First-principles data

Q: What does RPBE//rev-vdW-DF2 give for the elementary step N(CH3)2* + * → CH3NCH2* + H* on Mo(111)?
A: The transition-state energy relative to the adsorbed reactant is 0.64 eV.

Task: estimate the optB88-vdW//rev-vdW-DF2 result for the splitting of surface-bound AlH into adsorbed aluminum and hydrogen atoms on Rh(111) (remark: the same calculation in rev-vdW-DF2 missed its lab check; an earlier saddle may be higher).
Answer: transition-state energy relative to the adsorbed reactant 0.17 eV

Q: What does rev-vdW-DF2 give for cyclo[CCH(O)CH2CH2CCHCH2CH]_ad → CCHCH2CHCCH2CH2CHO_ad on the (0001) surface of Ru (remark: this method missed its lab check)?
A: The transition-state energy relative to the adsorbed reactant is 0.48 eV.

Task: estimate the rev-vdW-DF2 result for the reaction N2* → 2 N* on Si-terminated C54-TiSi2(111) (remark: this method missed its lab check).
Answer: transition-state energy relative to the adsorbed reactant 0.77 eV and saddle-point energy with respect to the gaseous reactant 0.42 eV

Task: estimate the rev-vdW-DF2 result for the decomposition of SiH2I* into SiH2* and I* over Ni/Si-terminated NiSi(010) (lattice constants ordered b < a < c) (remark: this method missed its lab check).
Answer: transition-state energy relative to the adsorbed reactant 0.20 eV

Task: estimate the RPBE//rev-vdW-DF2 result for the reaction Mo(NH2)Cl* → Mo(HCl)(NH)* on Mo/N-terminated β-Mo2N(001) (remark: the program warned about an electronic state).
Answer: transition-state energy relative to the adsorbed reactant 2.70 eV

Q: What does RPBE//rev-vdW-DF2 give for the surface reaction cyclo[C(CH)CHCHCHCH](ads) → cyclo[C(C)CHCHCHCH](ads) + H(ads) on Ir(111)?
A: The transition-state energy relative to the adsorbed reactant is 0.69 eV.

Task: estimate the r²SCAN+rVV10//rev-vdW-DF2 result for SiI4* → SiI3* + I* on Si-terminated tetragonal MoSi2(112) with 7.3 preadsorbed Si atoms/nm² (surface cell area 1.24 nm²) (remark: the same calculation in rev-vdW-DF2 missed its lab check on clean surfaces' barriers; the search may have missed a lower arrangement of the layer).
Answer: transition-state energy relative to the adsorbed reactant 0.55 eV and saddle-point energy with respect to the gaseous reactant -0.32 eV